First-principles data

Q: What does r2SCAN meta-GGA give for MgCr3HfN5 in P21/m?
A: The maximum atomic magnetic moment μ<sub>max</sub> is 2.37 Bohr magnetons, the magnetization is 0.00 T and the magnetic energy difference ΔE = E<sub>other</sub> − E<sub>FM</sub> (lowest-energy other order) is -201 meV per magnetic atom.

Task: estimate the r2SCAN meta-GGA result for NaCuMnTe<sub>2</sub> in P-6m2.
Answer: atomic volume 25.9 A^3/atom

Q: What does r2SCAN+U give for Ag2Fe3O2F7 in P4/mmm?
A: The atomic volume is 12.8 A^3/atom.

Task: estimate the HSEsol result for Cl3Cs5Pt in P-62m, No. 189.
Answer: net spin moment 0.00 μ_B/atom

Task: estimate the r2SCAN, quasi-harmonic to first order result for zircon-type tantalum borate.
Answer: r²SCAN orientation-averaged coefficient of linear thermal expansion at room temperature 3.1 10⁻⁶/K, linear thermal expansivity α averaged from 300 K to 1000 K using the r2SCAN meta-GGA 4.6 10⁻⁶/K and thermodynamic Gruneisen parameter γ<sub>th</sub> at room temperature from the r2SCAN meta-GGA 0.95

Task: estimate the r2SCAN+U fit to orders result for CsCr<sub>3</sub>O<sub>8</sub> in P-3m1 (transition: Néel).
Answer: paramagnetic Curie temperature θ<sub>p</sub> by total-energy mapping of magnetic orders -65 K

Q: What does HSE06 hybrid DFT give for hafnium carbodiimide in I4/mmm?
A: The calculated smallest direct band-gap energy E<sub>g</sub>,dir is 1.54 eV, the density is 5.60 g/cm^3 and the signed distance to the hull of all other phases (positive above) is 286 meV/atom.

In experiments on GeSe2 (layered, α-GeS2 type, P21/c), the density is 4.39 g/cm³. In experiments on GeSe2 (phase not stated), the cohesive energy is 3.14 eV per atom (heats of formation).
Task: estimate the r2SCAN+rVV10 result for germanium diselenide in Fdd2.
Answer: density 4.38 g/cm^3, signed distance to the hull of all other phases (positive above) 11 meV/atom and cohesive energy (E<sub>coh</sub>) 3.44 eV atom⁻¹